thermal ALD of Mo on Mo(321) from Mo(CH2CHCH2)Cp(CO)2, then O2, doses: 10 Pa for 2 s then 100 Pa for 10 s, with 5 s purges by a mean-field microkinetic model on optB88-vdW//rev-vdW-DF2 (worse than guessing on published processes) (remark: this model missed its lab check; every site acts as a step edge in the model; the precursor already loosens a ligand as it lands; the model has no sink for the precursor's carbon, so any that stays limits growth; saturation is unsure, as dense layers rebuild the surface; self-limited growth) → net Mo growth per cycle (300 °C) 2.9 atoms/nm², net Mo growth per cycle (400 °C) 2.5 atoms/nm²